Computed values

- germanium selenide (GeSe) in R-3m: r2SCAN+rVV10 imaginary dielectric function ε<sub>2</sub> (interband only) at 3 eV 16, imaginary dielectric function ε<sub>2</sub> (interband only) at 5 eV 12